amorphous-phase La2Si2O7, reaction Si-O + H2O → Si-OH + H-O of one molecule with one Si-O bond, at one 1.59 Å bond picked for a low transition state, with the attacked Si bonded to 4 O, and the leaving O to 1 Si and 2 La at angles of 105° and 141° to the bond, with the molecule beside it, before it reacts by r2SCAN+rVV10 (remark: a learned potential made the glass; other bonds change too) -> Bader charge of the attacked Si 3.21 e, Bader charge of the leaving O -1.53 e, Bader charge of the molecule's O -1.37 e, Bader charge of the transferred H 0.64 e
non-crystalline HfO2 with 6.7 surface OH groups per square nanometer, reaction O-H* + MoCl5 → O-MoCl4* + HCl, at a gas pressure of 10 Pa, in a 1.19 nm² simulation cell by transition-state theory on HSE06-D3(BJ)//r2SCAN+rVV10 (remark: r2SCAN+rVV10 missed its lab check on sticking probabilities; one patch of a glass that a learned potential made; the saddle may be that of another motion; with estimated vibrations) -> log10 of the reaction probability per collision (250 °C) 0.0